With HSE06, we obtain for a (110) slab of monoclinic Ca2Pd2Au3 (C2/m, No. 12) (film thickness 12.0 Å) a density of states within about 0.2 eV of the Fermi level of 0.259 states/eV per atom. Calculations on monoclinic Ta2TiVFe2 (C2/m, No. 12) with r2SCAN yield a density of states within about 0.4 eV of the Fermi level of 0.944 states/eV per atom, a shear modulus (Hill average) of 90.77 GPa, a Young's modulus (Hill average) of 239.8 GPa, an energy of mixing from TaVFe and TaTiFe in the Imma structure of 40.98 meV/atom, a Poisson's ratio (Hill average) of 0.321 and a longitudinal speed of sound in a polycrystal of 5.536 km/s. With LDA, we obtain for a (10-10) slab of trigonal In6N3PAs2 (P31m, No. 157) (film thickness 11.5 Å) (remark: doubtful: it includes the strain energy of another functional's geometry) a surface energy of 0.30 J/m². With PET-MAD-S 1.6+D3(BJ) (machine-learned potential), we obtain for monoclinic Bi2Sb2S3Te3 (P2/m, No. 10) (remark: without LO-TO splitting) a highest zone-center phonon of 245 cm⁻¹. Calculations on silver incorporated on the aluminum sublattice in NiAs-type AlP (sublattice concentration 1/24) with HSE06 yield a density of states within about 0.4 eV of the Fermi level of 0.177 states/eV per atom. With r2SCAN, we obtain for a (101) slab of tetragonal Zr5Ti4Ir4 (I4/m, No. 87) (film thickness 7.9 Å) a surface energy of 1.89 J/m². With SG4, we obtain for a (010)-oriented slab of NbMo4 (thickness ≈ 9 Å, indexed as {110} in the underlying cubic cell, Re substituted for the outermost Mo) a work function of 4.76 eV. With RS-DDH, we obtain for antimony incorporated on the phosphorus sublattice (site 1 of 5) in monoclinic In5AlP5As (Cm, No. 8) (sublattice concentration 1/15) a theoretical widest gap near the Fermi level of 1.256 eV and a theoretical gap between filled and empty levels of 1.256 eV. With r²SCAN+SOC, we obtain for cadmium incorporated on the tin sublattice (site 1 of 2) in tetragonal Pd12AgSn3 (P4/mmm, No. 123) (sublattice concentration 1/6) (remark: doubtful: it includes the strain energy of another functional's geometry) a substitution energy of 0.75 eV. With HSE06, we obtain for Hg substituting for Zn (site 2 of 4) in 8H-ZnS (P63mc) (12.5% Hg) a lattice constant a of 3.872 Å, a lattice constant c of 25.45 Å, a mean distance from the doped site to its 4 nearest neighbours of 2.509 Å and a change in volume per atom of 3.447 %. Calculations on a neutral phosphorus interstitial in triclinic Al7P4As3 (P1, No. 1) (calculated in a cell of 28 atoms) with HSE06 yield a largest shift of a host atom of 1.058 Å. Calculations on a (101) slab of tetragonal Hf5SnSb2 (I4/mcm, No. 140) (film thickness 7.5 Å) with HSE06 yield a theoretical band gap of 0.00 eV. Calculations on a (100) slab of orthorhombic La3AlO (Cmcm, No. 63) (film thickness 5.7 Å) with PBEsol yield a surface energy of 0.97 J/m². Calculations on neutral aluminum on the tantalum site in tetragonal TaRu5Al4 (P4/mmm, No. 123) (calculated in a cell of 40 atoms) with r2SCAN yield a mean outward shift of the defect site's first shell of neighbours of -0.011 Å and a largest shift of a host atom of 0.064 Å. With HSE06+D3(BJ), we obtain for a 2D form of monoclinic FeTaTe3 (P21/m, No. 11) (1 monolayer) (remark: doubtful) a spin polarisation near the Fermi level of -43.80 %. With PET-MAD-S 1.6 (machine-learned potential), we obtain for monoclinic La8PtAu2 (C2/m, No. 12) a lowest optical phonon at the zone centre (negative if imaginary) of -34.77 cm⁻¹. With PBEsol, we obtain for monoclinic Y6TaNbO14 (C2, No. 5) a theoretical band gap of 3.12 eV. Calculations on a (110) slab of rock-salt GaTe (film thickness 4.1 Å) with r2SCAN yield a surface energy of 0.23 J/m². With TASK, we obtain for trigonal Hf3S4Te2 (P-3m1, No. 164) a density of states within about 0.4 eV of the Fermi level of 0.126 states/eV per atom. With HSE06, we obtain for a (10-11) slab of rhombohedral Ir3Rh3Pt (R-3, No. 148) (film thickness 11.2 Å) a work function of 4.85 eV. Calculations on a neutral hydrogen interstitial defect in rhombohedral In4NAs2Sb (R3m, No. 160) (32-atom supercell, referenced to the pure elements) with LDA (remark: doubtful: it includes the strain energy of another functional's geometry) yield a formation energy of -1.96 eV. Calculations on cubic Ca3SbBr3 (Pm-3m, No. 221) with LDA yield an electron effective mass of 0.40 electron masses. Calculations on a neutral nitrogen interstitial defect in rhombohedral Sr3Cr2O8 (R-3m, No. 166) (26-atom supercell, referenced to the pure elements) with r²SCAN-L (remark: doubtful: it includes the strain energy of another functional's geometry) yield a formation energy of 7.24 eV. Calculations on tetragonal NbIr3Al2 (P4/mmm, No. 123) with GAM yield a density of states within about 0.4 eV of the Fermi level of 0.355 states/eV per atom. With r²SCAN+SOC, we obtain for a (111) slab of cubic Ti3Ga (Pm-3m, No. 221) (film thickness 6.9 Å) a surface energy of 2.06 J/m². Calculations on monoclinic Zn2Si2As3P (C2, No. 5) with evGW@r²SCAN yield a theoretical band gap of 1.79 eV. With HISS, we obtain for silicon incorporated on the phosphorus sublattice in hexagonal Ga2AlN2P (P63mc, No. 186) (sublattice concentration 1/6) a density of states within about 0.4 eV of the Fermi level of 0.043 states/eV per atom. Calculations on tetragonal Ta3Mo2 (I4/mmm, No. 139) with EAM (force field) (remark: without LO-TO splitting) yield a highest zone-center phonon of 203 cm⁻¹. Calculations on Pt substituting for Pd in PdCo3SiGe3 (Cm) (1 in 4) with PBEsol yield a substitution energy of -0.05 eV. With HSE12s, we obtain for a (100) slab of tetragonal HfTaC2 (P4/nmm, No. 129) (film thickness 9.6 Å) a work function of 3.70 eV. With MACE-MPA-0 (machine-learned potential), we obtain for a neutral hydrogen interstitial defect in hexagonal CaPt3B (P-6m2, No. 187) (30-atom supercell, referenced to the pure elements) a formation energy of 0.19 eV. With r²SCAN-L, we obtain for a neutral nitrogen monovacancy (6-fold site) in orthorhombic Ca3MnN3 (Cmcm, No. 63) (calculated in a cell of 56 atoms) (remark: doubtful) a net spin moment of the cell of 1 μB.